First-principles data

When HfSnS3Se in Cm is calculated with HSE06+D3(BJ), the calculated lowest direct bandgap is 1.181 eV.

When Ti2RhAl3 in Cmmm is calculated with DFT-r2SCAN, the formation energy per atom is -0.62 eV per atom.